DFT results

At the DFT-r2SCAN level, MgZnO2 in space group Pmc2₁ doped to 1.3×10²¹ cm⁻³ with Ce on the Zn sublattice (6.25% of sites) (ordered alloy, periodic array of neutral dopants, at the undoped r2SCAN lattice, site symmetry m) (remark: not checked against measurements) shows a mean nearest-neighbor distance of Ce of 2.236 Å, a shortest nearest-neighbor distance of Ce of 2.223 Å, a longest nearest-neighbor distance of Ce of 2.274 Å, a displacement of Ce from the lattice site of 0.09 Å, a magnetic moment per dopant of 1.01 μB and a mean nearest-neighbor distance of the replaced atom in the undoped host of 1.982 Å.